r2SCAN gives the intermetallic ThFe₃Al₂(010) surface in Cmmm a surface formation energy of 1.83 J/m2.
r2SCAN gives the intermetallic TaAu(110) surface in P4/mmm a work function of 4.40 eV.
r2SCAN gives the (021) surface of Ca7Ga3N2 in Cmmm a surface formation energy of 0.76 J/m2.
r²SCAN+D4 predicts that silver mercury bromide (AgHgBr₃) in Cmc2₁ has a cell volume per atom of 29.8 A^3/atom.
r2SCAN predicts that Fe1 O7 Sb1 Y2 in Imma has a computed energy gap of 1.43 eV.
r2SCAN predicts that a dilute Cu solute in W2C in Pbcn has a Cu solution enthalpy of 1.35 eV, a heat of solution of copper at its solubility limit of 1.35 eV, a Cu impurity relaxation volume Ω_rel of -1.4 Å³ and a ΔH_sol(saturation) − ΔH_sol(elemental reference) of 0.00 eV.
r2SCAN gives the intermetallic ZrNb₂(103) surface in I4/mmm (slab: large) a F adsorption energy (r2SCAN) of -2.717 eV.
r2SCAN gives the (001) surface plane of holmium rhodium arsenide (HoRh₃As₂) in C2/m a surface formation energy of 1.57 J/m2.
HSE06 predicts that LuInO3 in P63cm has a computed energy gap of 3.36 eV.
r²SCAN+rVV10, against HSE06's band edges gives a Bi(Si) center in S1 Si1 Te1 in P2₁/c an acceptor ionization energy of 0.93 eV and an energy separation between the deepest defect level and the nearest band edge of 0.93 eV.
the study of adsorption in BEEF-vdW (on RPBE's structures) predicts that the (010) surface of HfTaN2 in Pbcm has a Bayesian error estimate σ for the adsorption energy of hydrogen (BEEF-vdW) of 0.07 eV.
HSE06 gives ScSe2 in C2/m a computed direct band gap of 2.04 eV.